Calculated properties

Compound & Symmetry & Method & Atomic volume [Å³ per atom] \\
\hline
La$_2$Pt$_2$O$_7$ & #227 & DFT-HSE06 & 13 \\